When ScAu2AgGa2 [P-3m1] is calculated with DFT-PBEsol, the C33 is 132.0 GPa, the C44 is 26.20 GPa, the VRH Poisson's ratio is 0.365, the vL (polycrystal) is 3.808 km/s, the shear sound speed (polycrystalline) is 1.755 km/s and the Debye temperature from elastic wave velocities is 228.2 K. We ran DFT-PBEsol on Ta6V7 [R-3m] and found that its C33 is 299.1 GPa, its C44 is 57.47 GPa, its VRH Poisson's ratio is 0.375, its vL (polycrystal) is 4.874 km/s, its shear sound speed (polycrystalline) is 2.178 km/s and its Debye temperature from elastic wave velocities is 294.9 K. We ran DFT-PBEsol on Sc2SbTe [P63/mmc] and found that its C33 is 113.7 GPa, its C44 is 64.24 GPa, its VRH Poisson's ratio is 0.260, its vL (polycrystal) is 4.685 km/s, its shear sound speed (polycrystalline) is 2.669 km/s and its Debye temperature from elastic wave velocities is 304.0 K. We ran DFT-PBEsol on La8GeSe4S3 [R-3m] and found that its C33 is 109.6 GPa, its C44 is 64.69 GPa and its VRH Poisson's ratio is 0.280.